* InNi2Al (P6_3/mmc, No. 194): SevenNet-0 (machine-learned potential) GH 36.05 GPa, Young's modulus E in the Hill approximation 97.89 GPa, elastic modulus C11 175.7 GPa, elastic modulus C12 100.9 GPa, elastic modulus C13 89.20 GPa, elastic modulus C33 135.3 GPa
* NiZrSi2 (P4/nmm, No. 129): GGA-PBEsol calculated Eg 0.00 eV
* ZnPt6Sc (P4/mmm, No. 123): LDA V/N 14.7 Å3/atom
* Y2LaO4I (P4/mmm, No. 123): mBEEF ΔHf -3.47 eV per atom